DD-r2SCAN run on indium gallium zinc oxide (P2/m), F at an interstitial site, cation-ordered structure, total magnetic moment 1 μB for q = 0 and 0 μB for q = -1 finished: (0/-1) thermodynamic transition level above the valence band edge = 1.55 eV, (0/-1) thermodynamic transition level below the conduction band edge = 2.54 eV
dielectric-dependent range-separated hybrid r2SCAN run on a vacancy of Mo in free-standing monolayer 2H-MoS2 (remark: such values missed their lab check) finished: (-1/-2) thermodynamic transition level above the valence band edge = 2.43 eV, (-1/-2) thermodynamic transition level below the conduction band edge = 0.32 eV, position of the -1/-2 defect transition level relative to E_vac = -4.22 eV
DD-r2SCAN run on zinc-blende gallium monoarsenide, Ir at an interstitial site, spin-polarized, total moment 2 μB at charge state +1 and 1 μB at charge state 0, not the lowest-energy structure but a metastable one at charge state +1 (remark: the spin is unsure) finished: (+1/0) thermodynamic transition level above the valence band edge = 0.37 eV, (+1/0) thermodynamic transition level below the conduction band edge = 0.98 eV
G₀W₀@r2SCAN + r2SCAN relaxation energies run on magnesium monoxide (Fm-3m), Cu at an interstitial site (remark: a lower state may be missing; less sure for a partly filled d or f shell; the host's gap may be too narrow; not converged with the cell's size; not checked against measurements) finished: (+2/+1) thermodynamic transition level above the valence band edge = 1.49 eV
DD-PBE0 on r2SCAN geometries run on interstitial Mg in amorphous AlN, averaged over the lowest-energy site in each cell (remark: not checked against measurements; a learned potential made the glass; a charge between them is left out, as it didn't stay on the guest) finished: (+2/0) thermodynamic transition level above the valence band edge = 2.62 eV
DD-RSH-CAM run on ordered In₀.₇₅Al₀.₂₅As (P-43m), C on the In site, ordered alloy (remark: spin-orbit coupling matters here, and is left out; this method missed its lab check) finished: (+1/0) thermodynamic transition level above the valence band edge = 1.10 eV, (+1/0) thermodynamic transition level below the conduction band edge = 0.05 eV
HSE06 run on beta-Si3N4 (P63/m), vacancy of Si, in its lowest form at each charge (remark: not checked against measurements) finished: (-1/-2) thermodynamic transition level above the valence band edge = 1.67 eV, pressure coefficient of ε(-1/-2) − E_V = 1 meV/GPa, pressure coefficient of E_C − ε(-1/-2) = 13 meV/GPa
r2SCAN+rVV10 with spin–orbit coupling run on C on Se's site in free-standing monolayer GaSe (remark: such values missed their lab check) finished: (+2/+1) thermodynamic transition level above the valence band edge = -0.76 eV, (+2/+1) thermodynamic transition level below the conduction band edge = 3.33 eV, position of the +2/+1 defect transition level relative to E_vac = -6.82 eV, (+1/0) thermodynamic transition level above the valence band edge = -0.17 eV, (+1/0) thermodynamic transition level below the conduction band edge = 2.73 eV, position of the +1/0 defect transition level relative to E_vac = -6.22 eV
r2SCAN+rVV10 with spin–orbit coupling run on copper atom replacing hafnium in a free-standing 1T-HfS₂ monolayer (remark: an unsure charge correction; such values missed their lab check) finished: (+2/+1) thermodynamic transition level above the valence band edge = -0.57 eV, (+2/+1) thermodynamic transition level below the conduction band edge = 2.13 eV, position of the +2/+1 defect transition level relative to E_vac = -7.21 eV
r2SCAN with HSE06 band edges run on zinc-blende cadmium monosulfide, As on the S site (remark: a charge may not be stable; may be too deep; this method missed its lab check) finished: (+3/+2) thermodynamic transition level above the valence band edge = 0.30 eV, (+3/+2) thermodynamic transition level below the conduction band edge = 1.81 eV
rev-vdW-DF2 run on Fe substituting for Mo in free-standing monolayer 2H-MoTe₂ (remark: such values missed their lab check) finished: (-1/-2) thermodynamic transition level above the valence band edge = 1.94 eV, (-1/-2) thermodynamic transition level below the conduction band edge = -0.83 eV, position of the -1/-2 defect transition level relative to E_vac = -3.14 eV
HSE06 run on O interstitial in amorphous In-Ga-O (In:Ga = 1:1), at a site where it rests at charge 0 as a peroxide ion, with O bonded to In at 2.17 Å, In at 2.19 Å, and O bonded to Ga at 1.96 Å, Ga at 2.20 Å, In at 2.29 Å (remark: a learned potential made the glass; not checked against measurements, and a related check on crystals missed; one site in one model) finished: (0/-2) thermodynamic transition level above the valence band edge = 1.85 eV
r2SCAN with HSE06 band edges run on bromellite (beryllium monoxide), Ru on the Be site (remark: less sure for a partly filled d or f shell; an unsure finite-size correction; the carriers may be the host's own; a charge may not be stable; the host's gap may be too narrow) finished: (+3/+2) thermodynamic transition level above the valence band edge = 0.57 eV, (+3/+2) thermodynamic transition level below the conduction band edge = 8.99 eV
HSE06 run on chlorine atom replacing selenium in a free-standing 1T-HfSe₂ monolayer (remark: a shallow level, mostly set by the cell's size; depends on the cell's size; such values missed their lab check) finished: (+1/0) thermodynamic transition level above the valence band edge = 1.14 eV, (+1/0) thermodynamic transition level below the conduction band edge = 0.23 eV, position of the +1/0 defect transition level relative to E_vac = -5.00 eV
HISS run on α-quartz silicon(IV) oxide, B–vacancy complex (B_Si–V_O), total spin moment of 1 μB in the 0 charge state and 0 μB in the -1 charge state (remark: the pair isn't bound at some charges; this method missed its lab check) finished: (0/-1) thermodynamic transition level above the valence band edge = 6.06 eV, (0/-1) thermodynamic transition level below the conduction band edge = 2.91 eV
HSE06 run on alpha-tellurium(IV) oxide, Y on the Te site (remark: the host's gap may be too narrow; not checked against measurements) finished: (+3/+2) thermodynamic transition level above the valence band edge = 0.35 eV, (+3/+2) thermodynamic transition level below the conduction band edge = 3.86 eV